| Crystal | Space group | Functional | Remark | Result |
|---|---|---|---|---|
| SnCo2SeS2 | C2/m, monoclinic | vdW-DF2 | - | electronic density of states near the Fermi level (within about 0.4 eV) 0.641 states/eV per atom |
| GdTaO4 | P2/c, monoclinic | r2SCAN | doubtful: it includes the strain energy of another functional's geometry | formation enthalpy -3.54 eV atom⁻¹ |